Calculated properties

With HSE, we obtain for Cl on O's site in amorphous InGaZnO4 (cooled at 3 K/ps) (remark: a learned potential made the glass; not checked against measurements; some of its traps are shallow in r2SCAN, and may ionise in a larger cell) a standard deviation over sites of the transition level (+1/-1) of 0.11 eV.
With transition-state theory on rev-vdW-DF2//r²SCAN+rVV10, we obtain for the reaction O-H* + SiH3(NSi2H6) → O-SiH2(NSi2H6)* + H2 (first ligand exchange) on amorphous SiO2 with 4.1 OH per nm² (1.45 nm² cell) (remark: r2SCAN+rVV10 missed its lab check on barriers; one patch of a glass that a learned potential made) a log10 of the rate constant of crossing the barrier in s⁻¹ (from the adsorbed state, 300 °C) of 0.1 and a log10 of the rate constant of crossing the barrier in s⁻¹ (from the adsorbed state, 400 °C) of 1.8.